Simulation summary

- LaSc₅Rh₄ (101) (P4/mmm), film thickness 12.6 Å: PBEsol E_surf 1.86 J/m2
- stannite Cu2CdSiTe4 (I-42m), (100) surface, 12.2 Å film: PBEsol ionization energy 5.20 eV
- Y7Pt2Se2 (Imm2), neutral Y vacancy (next to 2 Pt and 2 Se), 33-atom cell, from the pure elements: r²SCAN+SOC (remark: doubtful: it includes the strain energy of another functional's geometry) energy of formation 2.68 eV
- Sc₂Pt₄AlSi (010) (Amm2), film thickness 3.5 Å: HSE06 theoretical band gap 0.00 eV
- PtAgCu₂ (110) (P4/mmm), film thickness 5.9 Å: rev-vdW-DF2 work function 5.20 eV
- η-Ti₃Cu₃O: r²SCAN+rVV10 ΔEf -0.94 eV atom⁻¹
- La₅PtZn₄ (110) (P4/mmm), film thickness 7.8 Å: PBEsol work function 3.10 eV
- ZnGa₂SSe₃ (P1), Gaᵢ⁰ center, simulation box of 35 atoms: r²SCAN greatest distance moved by any host atom 2.352 angstrom
- CaYPt4Sn2 (P-6m2): HSE06 electronic DOS in a window of about ±0.2 eV centered on the Fermi energy 0.411 states/eV per atom
- Mg₂Pd₃AuZn₁₀ (Cm): PET-MAD-S 1.6 (machine-learned potential) ΔEf -0.32 eV atom⁻¹
- Cr₅Al (110) (P4/mmm), film thickness 4.1 Å: PBEsol+DMFT largest long-lived d-shell local moment in the paramagnetic state 4.407 μB, highest instantaneous on-site magnetic moment of the d electrons 4.484 μB
- Y₅RhAu₄ (P4/mmm): PBEsol electronic DOS in a window of about ±0.2 eV centered on the Fermi energy 0.644 states/eV per atom
- TaAl (I4₁/amd): rMS-RPBEl electronic DOS in a window of about ±0.4 eV centered on the Fermi energy 0.585 states/eV per atom
- beta-CuI (P3̄m1), two-dimensional crystal, 1 ML: r²SCAN+D3(BJ) theoretical Eg (direct) 2.619 eV [experiment: bulk CuI (γ, zincblende, F-43m): band gap = 3.12 eV (direct)]
- ScGaAlN3 (P63mc), O substituting for N (next to 3 Al and 1 Sc), 1 in 18: r²SCAN a-axis length 3.247 angstrom, lattice constant c 15.89 angstrom, ⟨d⟩ from the doped site to its 4 NNs 2.075 angstrom, change in average atomic volume 0.427 %
- Hg3ZnS4 (Cm), (010) surface, 8.1 Å film: HSE06 E_surf 0.22 J/m2